First-principles data

crystal	space group	case	functional	remark	result
TaNb₂Mo₂Si₁₀	Fmmm, orthorhombic	neutral Ta-on-Nb antisite (TaNb), 45-site supercell	DFT (PBEsol)	-	density of states within about 0.4 eV of the Fermi energy 0.279 states/eV per atom
SrGa₂Al₆	P4/mmm, tetragonal	neutral Ga vacancy (VGa), 36-site supercell	DFT (PBEsol)	doubtful	density of states within about 0.4 eV of the Fermi energy 0.398 states/eV per atom
Pd₂Ge	P31m, trigonal	Mn dopant on a Ge site (MnGe) (site 1 of 2), 1 of 9 replaced	DFT-LDA	-	density of states within about 0.4 eV of the Fermi energy 0.346 states/eV per atom; spin polarization near the Fermi level 12.69 %; total spin magnetic moment of the cell 4.664 μB; largest on-site spin moment 3.807 μB
Ca5Bi3	P63/mcm	Cd substituting for Bi, 1 in 12	DFT-LDA	-	density of states within about 0.4 eV of the Fermi energy 0.387 states/eV per atom
paramontroseite VO2	Pnma	-	SOGGA	-	density of states within about 0.4 eV of the Fermi energy 0.520 states/eV per atom; spin polarization near the Fermi level 88.23 %; largest on-site spin moment 1.022 μB
FeCoPdNi	P4mm	neutral Ni vacancy, 32-atom cell	DFT (PBEsol)	-	density of states within about 0.4 eV of the Fermi energy 1.044 states/eV per atom; spin polarization near the Fermi level -65.92 %; total spin magnetic moment of the cell 44.11 μB; largest on-site spin moment 2.820 μB
Ti₃WAl₂	P4/mmm, tetragonal	-	MS1	-	density of states within about 0.4 eV of the Fermi energy 0.652 states/eV per atom
Cu₃BiS₄	I4̄2m, tetragonal	Co dopant on a Cu site (CoCu) (site 1 of 2), x_Co = 8.33%	DFT (PBEsol)	-	density of states within about 0.4 eV of the Fermi energy 0.554 states/eV per atom
BaIr₂	P4₃32, cubic	-	LAK	-	density of states within about 0.4 eV of the Fermi energy 0.581 states/eV per atom
YNpSb₂	P4/mmm, tetragonal	Zr dopant on a Np site (ZrNp), 1 of 8 replaced	DFT (PBEsol)	-	density of states within about 0.4 eV of the Fermi energy 1.711 states/eV per atom; spin polarization near the Fermi level 87.61 %; total spin magnetic moment of the cell 27.7 μB; largest on-site spin moment 3.632 μB
Hf3Zr2S8Te2	P-3m1	neutral S-on-Te antisite, 45-atom cell	r2SCAN meta-GGA	-	density of states within about 0.4 eV of the Fermi energy 0.191 states/eV per atom
Nb₅Cu	P2/m, monoclinic	-	r2SCAN meta-GGA	-	density of states within about 0.4 eV of the Fermi energy 0.988 states/eV per atom; Hill shear modulus 48.28 GPa; Hill Young's modulus E_H 132.5 GPa; Hill-averaged Poisson ratio 0.373; longitudinal acoustic velocity (polycrystalline average) 5.261 km/s; aggregate shear-wave velocity V_S 2.371 km/s